DFT (r2SCAN) run on Ru2Ir3 (P21/m) finished: CIELAB lightness L* = 86, a* value = -2, CIE 1976 b* coordinate = -4, CIELAB chroma C* = 4
DFT (r2SCAN) run on ScCoAs2 (P4/nmm, #129) finished: CIELAB lightness L* = 80, a* value = 1, CIE 1976 b* coordinate = 6, CIELAB chroma C* = 6
DFT (r2SCAN) run on Bi4Pd6O19 (I23, #197) finished: CIELAB lightness L* = 67, a* value = -2, CIE 1976 b* coordinate = -2, CIELAB chroma C* = 3
DFT (r2SCAN) run on Mg2RhTe (Cmcm) finished: CIELAB lightness L* = 66, a* value = 2, CIE 1976 b* coordinate = 2, CIELAB chroma C* = 3
DFT (r2SCAN) run on LaNiPdSnSb (P4/nmm, #129) finished: CIELAB lightness L* = 73, a* value = 2, CIE 1976 b* coordinate = 7, CIELAB chroma C* = 8
DFT (r2SCAN) run on BaAg2Al3 (C2/m) finished: CIELAB lightness L* = 83, a* value = 2, CIE 1976 b* coordinate = -1, CIELAB chroma C* = 2
DFT (r2SCAN) run on Cu2Si (Cmcm, #63) finished: CIELAB lightness L* = 83, a* value = 0.00, CIE 1976 b* coordinate = 0.00, CIELAB chroma C* = 0.00
DFT (r2SCAN) run on Pd2NiGa (Fm-3m) finished: CIELAB lightness L* = 75, a* value = -4, CIE 1976 b* coordinate = -5, CIELAB chroma C* = 6
DFT (r2SCAN) run on AuBe5-type ZrNi5 (F-43m) finished: CIELAB lightness L* = 82, a* value = 2, CIE 1976 b* coordinate = 7, CIELAB chroma C* = 7
DFT (r2SCAN) run on Ni3Ir (Pm-3m) finished: CIELAB lightness L* = 86, a* value = 3, CIE 1976 b* coordinate = -1, CIELAB chroma C* = 3
DFT (r2SCAN) run on BaPd6As2 (P4/mmm, #123) finished: CIELAB lightness L* = 82, a* value = -4, CIE 1976 b* coordinate = 6, CIELAB chroma C* = 7
DFT (r2SCAN) run on Sc2Zr2CBi2 (I4/mmm, #139) finished: CIELAB lightness L* = 71, a* value = -5, CIE 1976 b* coordinate = 6, CIELAB chroma C* = 8